Calculations on YSc5Al4 in P4/mmm with PBEsol yield a K<sub>0</sub> of 70 GPa. With BEEF-vdW, we obtain for ZrTiGe<sub>2</sub>Sb<sub>2</sub> in P4mm an average volume per atom of 20.4 Å^3/atom. Calculations on CoPt<sub>2</sub>Ni in P2/m ((001)-plane biaxial strain: +2.4%) with r2SCAN+SOC yield a total magnetic moment per atom of 0.84 μ_B/atom. Calculations on ZrOsSi in P-62m with SevenNet-l3i5 (machine-learned potential) yield a wavenumber of the lowest-lying optical phonon at the Brillouin zone centre (negative if imaginary) of 72.22 cm⁻¹. Calculations on ordered Pd2In0.5Ga0.5Al2 in C2/m, no. 12 (pressure: 6 GPa) with PBEsol yield a calculated bandgap of 0.00 eV. With TASK, we obtain for MgHg3O4 in Cmmm a density of states within about 0.4 eV of the Fermi energy of 0.101 states/eV per atom. With PBEsol, we obtain for KSrSb in P63/mmc a hole effective mass (harmonic mean over directions) of 0.138 m_e, an isotropic shear modulus μ (Hill approximation) of 17.58 GPa, a Hill-averaged Young's modulus of 43.31 GPa, an elastic tensor component C<sub>11</sub> of 52.22 GPa and an elastic tensor component C<sub>12</sub> of 22.74 GPa. Calculations on BaRu<sub>2</sub>Sb<sub>2</sub> in I4/mmm with revTPSS yield a density of states within about 0.2 eV of the Fermi energy of 0.397 states/eV per atom.